First-principles data

r2SCAN+D3(BJ) run on TeSe5 (space group C2) finished: directionally averaged hole effective mass (harmonic mean) = 0.327 m_e, VRH shear modulus G = 10.59 GPa, VRH Young's modulus = 26.82 GPa, mixing energy relative to Te and Se in the P3121 structure = -1.797 meV atom⁻¹, Poisson's ratio (Voigt–Reuss–Hill average) = 0.267, isotropic aggregate V_P = 2.551 km s⁻¹
PBE+D3 run on Al4GaInP6 (space group Cm) finished: directionally averaged hole effective mass (harmonic mean) = 0.309 m_e
rVV10 run on SnGeSSe (space group Pm) finished: directionally averaged hole effective mass (harmonic mean) = 0.655 m_e
r2SCAN+D3(BJ) run on BiTeI (space group P63mc), sheet, 1 layer finished: directionally averaged hole effective mass (harmonic mean) = 0.744 m_e
PBEsol run on MoSnHfS6, 2D sheet (remark: doubtful: the gap is so narrow that the bands may be inverted) finished: directionally averaged hole effective mass (harmonic mean) = 0.312 m_e
rev-vdW-DF2 run on 2H-MoTe2 (space group P63/mmc), sheet, 1 layer finished: directionally averaged hole effective mass (harmonic mean) = 0.701 m_e
LAK run on Si2COS (space group Cc) finished: directionally averaged hole effective mass (harmonic mean) = 1.984 m_e
PBEsol run on Nb2LiNaO6 (space group R3) finished: directionally averaged hole effective mass (harmonic mean) = 2.671 m_e, mixing energy relative to LiNbO3 and NaNbO3 in the R3c structure = 16.64 meV atom⁻¹
LDA run on GaBP2 (space group R3m) finished: directionally averaged hole effective mass (harmonic mean) = 0.255 m_e
r2SCAN+D3(BJ) run on Sn2SSe3 (space group P21/m), sheet, 1 layer finished: directionally averaged hole effective mass (harmonic mean) = 0.410 m_e
PBEsol run on HgCdAg2As2S6 (space group P1) (remark: doubtful) finished: directionally averaged hole effective mass (harmonic mean) = 0.869 m_e
LDA run on WSeTe (space group P-3m1), sheet, 1 layer finished: directionally averaged hole effective mass (harmonic mean) = 0.446 m_e
r2SCAN run on Mg6CdHgF16 (space group C2/m) (remark: doubtful) finished: directionally averaged hole effective mass (harmonic mean) = 6.484 m_e
GFN1-xTB (tight binding) run on B3P2N (space group Cmc21) finished: directionally averaged hole effective mass (harmonic mean) = 0.551 m_e, VRH shear modulus G = 182.0 GPa, VRH Young's modulus = 425.3 GPa, maximum phonon frequency at Γ (simulation cell) = 901.4 cm^-1, mixing energy relative to BN and BP in the P63mc structure = 215.2 meV atom⁻¹, Poisson's ratio (Voigt–Reuss–Hill average) = 0.169
r2SCAN+rVV10 run on Pb4SnS4Se (space group I4mm) finished: directionally averaged hole effective mass (harmonic mean) = 0.202 m_e
PBE+D3(BJ) run on Mo2SSe3 (space group Cm) finished: directionally averaged hole effective mass (harmonic mean) = 0.846 m_e
PBEsol run on Mg4SiGe3N8 (space group P1) (remark: doubtful) finished: directionally averaged hole effective mass (harmonic mean) = 1.746 m_e
LDA run on HfSiC2 (space group P3m1) finished: directionally averaged hole effective mass (harmonic mean) = 0.783 m_e, VRH shear modulus G = 63.93 GPa, VRH Young's modulus = 171.5 GPa, C11 = 299.1 GPa, C12 = 106.8 GPa
PBE run on Al4GaInN6 (space group Cm) (remark: doubtful) finished: directionally averaged hole effective mass (harmonic mean) = 1.323 m_e
PBEsol run on half-Heusler NiYSb finished: directionally averaged hole effective mass (harmonic mean) = 0.258 m_e, maximum phonon frequency at Γ (simulation cell) = 209.4 cm^-1
mBJ run on CaMgGe4O10 (space group P1) (remark: doubtful) finished: directionally averaged hole effective mass (harmonic mean) = 4.978 m_e
PBEsol run on Sc3BiO4S2 (space group Amm2) finished: directionally averaged hole effective mass (harmonic mean) = 1.265 m_e
GLLB-SC run on alpha-MoO3 finished: directionally averaged hole effective mass (harmonic mean) = 1.787 m_e
PBE run on Al8As3PSb4 (space group I-4m2) finished: directionally averaged hole effective mass (harmonic mean) = 0.194 m_e, mixing energy relative to Al2AsSb and Al2PSb in the P-4m2 structure = 1.422 meV atom⁻¹
r2SCAN run on cubic PbCsCl3 (space group Pm-3m) finished: directionally averaged hole effective mass (harmonic mean) = 0.213 m_e
PBEsol run on SnSiGeO6 (space group P1) (remark: doubtful) finished: directionally averaged hole effective mass (harmonic mean) = 3.876 m_e
PBE run on Zn2Ga2InAlO8 (space group C2/m) (remark: doubtful) finished: directionally averaged hole effective mass (harmonic mean) = 2.463 m_e
PBE run on TiMg2GeO6 (space group R3) (remark: doubtful) finished: directionally averaged hole effective mass (harmonic mean) = 3.992 m_e
r2SCAN+rVV10 run on TiZrPbSnO6 (space group R3m) finished: directionally averaged hole effective mass (harmonic mean) = 0.760 m_e, VRH shear modulus G = 47.64 GPa, VRH Young's modulus = 128.0 GPa, C11 = 246.5 GPa, C12 = 120.2 GPa, C13 = 76.41 GPa
LDA run on Cd2As3P (space group C2) finished: directionally averaged hole effective mass (harmonic mean) = 0.177 m_e, VRH shear modulus G = 24.05 GPa, VRH Young's modulus = 62.33 GPa, maximum phonon frequency at Γ (simulation cell) = 367.5 cm^-1, mixing energy relative to CdAs2 and CdP2 in the I4122 structure = 10.11 meV atom⁻¹, Poisson's ratio (Voigt–Reuss–Hill average) = 0.296
rev-vdW-DF2 run on Sn2S3Se (space group Cm), 2D sheet, number of layers: 2 finished: directionally averaged hole effective mass (harmonic mean) = 0.457 m_e
PBE run on PbSnZr2Ba4O12 (space group I4/mmm) (remark: doubtful) finished: directionally averaged hole effective mass (harmonic mean) = 1.271 m_e